{"compound": "Li2CaCl2Br2", "space_group": "Cmmm, orthorhombic", "method": "PET-MAD-S 1.6 (machine-learned potential)", "shear modulus (Hill average) [GPa]": 8.93, "Young's modulus (Hill average) [GPa]": 23.63, "Poisson's ratio (Hill average)": 0.323, "longitudinal speed of sound in a polycrystal [km/s]": 3.479, "transverse speed of sound in a polycrystal [km/s]": 1.779, "elastic Debye temperature [K]": 205.9}
{"compound": "BaRhAu2", "space_group": "R-3m, rhombohedral", "method": "MACE-MPA-0 (machine-learned potential)", "shear modulus (Hill average) [GPa]": 19.97, "Young's modulus (Hill average) [GPa]": 53.47, "elastic constant C11 [GPa]": 128.8, "elastic constant C12 [GPa]": 45.70, "elastic constant C13 [GPa]": 20.59, "elastic constant C33 [GPa]": 83.97}
{"compound": "In4AlN5", "space_group": "I-4m2", "method": "PET-OMAD-S (machine-learned potential)", "shear modulus (Hill average) [GPa]": 58.08, "Young's modulus (Hill average) [GPa]": 153.4, "elastic constant C11 [GPa]": 239.7, "elastic constant C12 [GPa]": 67.61, "elastic constant C13 [GPa]": 120.3, "elastic constant C33 [GPa]": 187.0}
{"compound": "Ag2Hg4B2Se3S5", "space_group": "P1, triclinic", "method": "PET-MAD-S 1.6 (machine-learned potential)", "shear modulus (Hill average) [GPa]": 20.73, "Young's modulus (Hill average) [GPa]": 55.92, "highest zone-centre vibration of the computed cell [cm⁻¹]": 615.5, "energy of mixing from AgHg2BS4 and AgHg2BSe4 in the Pmn21 structure [meV/atom]": -4.204, "Poisson's ratio (Hill average)": 0.349, "longitudinal speed of sound in a polycrystal [km/s]": 3.633}
{"compound": "Sc4PAsBi2", "space_group": "P2/m, monoclinic", "method": "MACE-MPA-0 (machine-learned potential)", "shear modulus (Hill average) [GPa]": 37.74, "Young's modulus (Hill average) [GPa]": 97.23, "Poisson's ratio (Hill average)": 0.288, "longitudinal speed of sound in a polycrystal [km/s]": 4.476, "transverse speed of sound in a polycrystal [km/s]": 2.442, "elastic Debye temperature [K]": 284.8}
{"compound": "Sc4La3GaO12", "space_group": "P-1, triclinic", "method": "MACE-MPA-0 (machine-learned potential)", "shear modulus (Hill average) [GPa]": 42.86, "Young's modulus (Hill average) [GPa]": 115.1, "Poisson's ratio (Hill average)": 0.343, "longitudinal speed of sound in a polycrystal [km/s]": 5.928, "transverse speed of sound in a polycrystal [km/s]": 2.900, "elastic Debye temperature [K]": 402.6}
{"compound": "TiCoAl2", "space_group": "P4/mmm, tetragonal", "method": "EAM (force field)", "shear modulus (Hill average) [GPa]": 41.93, "Young's modulus (Hill average) [GPa]": 111.6, "elastic constant C11 [GPa]": 144.4, "elastic constant C12 [GPa]": 102.2, "elastic constant C13 [GPa]": 89.12, "elastic constant C33 [GPa]": 139.7}
{"compound": "ferroelectric LiNbO3", "space_group": "R3c", "method": "PET-OMAD-S (machine-learned potential)", "shear modulus (Hill average) [GPa]": 68.33, "Young's modulus (Hill average) [GPa]": 169.9, "elastic constant C11 [GPa]": 199.9, "elastic constant C12 [GPa]": 48.20, "elastic constant C13 [GPa]": 68.83, "elastic constant C33 [GPa]": 225.0, "measured": "shear modulus 68 GPa, Young's modulus 170 GPa, C11 202 GPa (single crystal, 298 K), C12 53 GPa (single crystal, constant field), C13 75.2 GPa (single crystal), C33 242 GPa (single crystal, 298 K)"}
{"compound": "Sr3In2As4", "space_group": "C2/m, monoclinic", "method": "DFT-PBEsol", "shear modulus (Hill average) [GPa]": 16.17, "Young's modulus (Hill average) [GPa]": 39.47, "Poisson's ratio (Hill average)": 0.220, "longitudinal speed of sound in a polycrystal [km/s]": 3.011, "transverse speed of sound in a polycrystal [km/s]": 1.803, "elastic Debye temperature [K]": 192.5}
{"compound": "WMoSi4", "space_group": "P4/nmm, tetragonal", "method": "PET-OMat-S (machine-learned potential)", "shear modulus (Hill average) [GPa]": 161.9, "Young's modulus (Hill average) [GPa]": 386.1, "elastic constant C11 [GPa]": 374.1, "elastic constant C12 [GPa]": 133.0, "elastic constant C13 [GPa]": 99.69, "elastic constant C33 [GPa]": 473.1}
{"compound": "In3Ga2P3As2", "space_group": "R3m, rhombohedral", "method": "MACE-MPA-0 (machine-learned potential)", "shear modulus (Hill average) [GPa]": 27.03, "Young's modulus (Hill average) [GPa]": 70.86, "elastic constant C11 [GPa]": 102.8, "elastic constant C12 [GPa]": 43.76, "elastic constant C13 [GPa]": 37.84, "elastic constant C33 [GPa]": 117.7}
{"compound": "CuCdZn5Se7", "space_group": "R3m, rhombohedral", "method": "PET-OMat-S (machine-learned potential)", "shear modulus (Hill average) [GPa]": 22.48, "Young's modulus (Hill average) [GPa]": 59.20, "elastic constant C11 [GPa]": 87.16, "elastic constant C12 [GPa]": 38.69, "elastic constant C13 [GPa]": 33.06, "elastic constant C33 [GPa]": 101.5}
{"compound": "Ti3MoSi2", "space_group": "Fmm2, orthorhombic", "method": "MACE-MPA-0 (machine-learned potential)", "shear modulus (Hill average) [GPa]": 93.18, "Young's modulus (Hill average) [GPa]": 239.7, "Poisson's ratio (Hill average)": 0.286, "longitudinal speed of sound in a polycrystal [km/s]": 7.553, "transverse speed of sound in a polycrystal [km/s]": 4.135, "elastic Debye temperature [K]": 556.4}
{"compound": "InGaAl2P3Sb", "space_group": "Cm, monoclinic", "method": "GFN1-xTB (tight binding)", "shear modulus (Hill average) [GPa]": 28.21, "Young's modulus (Hill average) [GPa]": 74.34, "highest zone-centre vibration of the computed cell [cm⁻¹]": 431.2, "Poisson's ratio (Hill average)": 0.318, "Vickers hardness (empirical estimate) [GPa]": 4.259, "longitudinal speed of sound in a polycrystal [km/s]": 5.123}
{"compound": "SnGeSi4", "space_group": "Imm2, orthorhombic", "method": "DFT-PBEsol", "shear modulus (Hill average) [GPa]": 49.95, "Young's modulus (Hill average) [GPa]": 123.3, "Poisson's ratio (Hill average)": 0.235, "Vickers hardness (empirical estimate) [GPa]": 7.542, "longitudinal speed of sound in a polycrystal [km/s]": 6.222}
{"compound": "LaPdGa5", "space_group": "P4/mmm, tetragonal", "method": "DFT-PBEsol", "shear modulus (Hill average) [GPa]": 46.31, "Young's modulus (Hill average) [GPa]": 117.0, "elastic constant C11 [GPa]": 161.2, "elastic constant C12 [GPa]": 31.32, "elastic constant C13 [GPa]": 50.96, "elastic constant C33 [GPa]": 153.4}
{"compound": "In5GaP5Sb", "space_group": "Pmm2, orthorhombic", "method": "DFT-PBEsol", "shear modulus (Hill average) [GPa]": 30.00, "Young's modulus (Hill average) [GPa]": 77.70, "Poisson's ratio (Hill average)": 0.295, "Vickers hardness (empirical estimate) [GPa]": 4.529, "longitudinal speed of sound in a polycrystal [km/s]": 4.574, "transverse speed of sound in a polycrystal [km/s]": 2.466}
{"compound": "SrCa2F6", "space_group": "P-31m", "method": "DFT-PBEsol", "shear modulus (Hill average) [GPa]": 22.94, "Young's modulus (Hill average) [GPa]": 60.44, "elastic constant C11 [GPa]": 103.3, "elastic constant C12 [GPa]": 53.35, "elastic constant C13 [GPa]": 47.02}
{"compound": "Al5Bi3Se3", "space_group": "Pmm2, orthorhombic", "method": "SevenNet-l3i5 (machine-learned potential)", "shear modulus (Hill average) [GPa]": 10.77, "Young's modulus (Hill average) [GPa]": 28.48, "highest zone-centre vibration of the computed cell [cm⁻¹]": 381.0, "Poisson's ratio (Hill average)": 0.322, "longitudinal speed of sound in a polycrystal [km/s]": 2.911, "transverse speed of sound in a polycrystal [km/s]": 1.491}
{"compound": "KBaP", "space_group": "F-43m, cubic", "method": "PET-OMat-S (machine-learned potential)", "shear modulus (Hill average) [GPa]": 9.11, "Young's modulus (Hill average) [GPa]": 24.08, "elastic constant C11 [GPa]": 43.85, "elastic constant C12 [GPa]": 11.95, "elastic constant C44 [GPa]": 6.14, "Poisson's ratio (Hill average)": 0.322}
{"compound": "LaLuSi2O7", "space_group": "C2", "method": "MACE-MPA-0 (machine-learned potential)", "shear modulus (Hill average) [GPa]": 52.82, "Young's modulus (Hill average) [GPa]": 139.5, "Poisson's ratio (Hill average)": 0.321, "longitudinal speed of sound in a polycrystal [km/s]": 6.122, "transverse speed of sound in a polycrystal [km/s]": 3.147, "elastic Debye temperature [K]": 439.1}
{"compound": "In6P2As3Sb", "space_group": "Pmm2", "method": "PET-OMAD-S+D3(BJ) (machine-learned potential)", "shear modulus (Hill average) [GPa]": 24.49, "Young's modulus (Hill average) [GPa]": 64.56, "Poisson's ratio (Hill average)": 0.318, "Vickers hardness (empirical estimate) [GPa]": 3.698, "longitudinal speed of sound in a polycrystal [km/s]": 4.061, "transverse speed of sound in a polycrystal [km/s]": 2.098}
{"compound": "CoPd8", "space_group": "I4/mmm, tetragonal", "method": "PET-OMat-S (machine-learned potential)", "shear modulus (Hill average) [GPa]": 51.04, "Young's modulus (Hill average) [GPa]": 138.2, "elastic constant C11 [GPa]": 246.9, "elastic constant C12 [GPa]": 87.66, "elastic constant C13 [GPa]": 139.3, "elastic constant C33 [GPa]": 193.8}
{"compound": "Ga5P2As2Sb", "space_group": "Imm2", "method": "PET-OMAD-S (machine-learned potential)", "shear modulus (Hill average) [GPa]": 37.11, "Young's modulus (Hill average) [GPa]": 93.67, "Poisson's ratio (Hill average)": 0.262, "Vickers hardness (empirical estimate) [GPa]": 5.604, "longitudinal speed of sound in a polycrystal [km/s]": 4.799, "transverse speed of sound in a polycrystal [km/s]": 2.725}
{"compound": "Y2Cu3Zn", "space_group": "R-3m, rhombohedral", "method": "MACE-MPA-0 (machine-learned potential)", "shear modulus (Hill average) [GPa]": 28.18, "Young's modulus (Hill average) [GPa]": 75.05, "elastic constant C11 [GPa]": 120.1, "elastic constant C12 [GPa]": 49.16, "elastic constant C13 [GPa]": 54.32, "elastic constant C33 [GPa]": 113.3}
{"compound": "In4PBiSb2", "space_group": "Amm2, orthorhombic", "method": "hybrid DFT (HSE06)", "shear modulus (Hill average) [GPa]": 23.47, "Young's modulus (Hill average) [GPa]": 60.07, "Poisson's ratio (Hill average)": 0.280, "longitudinal speed of sound in a polycrystal [km/s]": 3.616, "transverse speed of sound in a polycrystal [km/s]": 1.999, "elastic Debye temperature [K]": 206.1}
{"compound": "SrPtCu", "space_group": "P-6m2, hexagonal", "method": "PET-OMAD-S (machine-learned potential)", "shear modulus (Hill average) [GPa]": 28.31, "Young's modulus (Hill average) [GPa]": 75.46, "elastic constant C11 [GPa]": 144.2, "elastic constant C12 [GPa]": 91.39, "elastic constant C13 [GPa]": 43.87, "elastic constant C33 [GPa]": 82.83}
{"compound": "Cd2GeSiP4", "space_group": "I-4", "method": "PET-OMAD-S (machine-learned potential)", "shear modulus (Hill average) [GPa]": 35.65, "Young's modulus (Hill average) [GPa]": 92.53, "elastic constant C11 [GPa]": 112.4, "elastic constant C12 [GPa]": 60.97, "elastic constant C13 [GPa]": 60.12, "elastic constant C33 [GPa]": 100.1}
{"compound": "Ta4Nb2C3", "space_group": "P31m", "method": "SevenNet-l3i5 (machine-learned potential)", "shear modulus (Hill average) [GPa]": 92.71, "Young's modulus (Hill average) [GPa]": 247.2, "elastic constant C11 [GPa]": 365.4, "elastic constant C12 [GPa]": 157.5, "elastic constant C13 [GPa]": 186.0, "elastic constant C33 [GPa]": 447.6}
{"compound": "NaBiSTe", "space_group": "R3m, rhombohedral", "method": "PET-OMAD-S (machine-learned potential)", "shear modulus (Hill average) [GPa]": 19.84, "Young's modulus (Hill average) [GPa]": 49.12, "elastic constant C11 [GPa]": 62.58, "elastic constant C12 [GPa]": 20.04, "elastic constant C13 [GPa]": 18.31, "elastic constant C33 [GPa]": 45.85}
{"compound": "RhAg2Ga", "space_group": "P4/mmm, tetragonal", "method": "PET-MAD-S 1.6 (machine-learned potential)", "shear modulus (Hill average) [GPa]": 51.09, "Young's modulus (Hill average) [GPa]": 135.2, "elastic constant C11 [GPa]": 181.7, "elastic constant C12 [GPa]": 142.8, "elastic constant C13 [GPa]": 86.86, "elastic constant C33 [GPa]": 167.7}
{"compound": "Ti3Mo2Ge3C8", "space_group": "P3m1", "method": "PET-OMAD-S (machine-learned potential)", "shear modulus (Hill average) [GPa]": 63.84, "Young's modulus (Hill average) [GPa]": 170.9, "elastic constant C11 [GPa]": 275.9, "elastic constant C12 [GPa]": 119.3, "elastic constant C13 [GPa]": 119.1, "elastic constant C33 [GPa]": 326.6}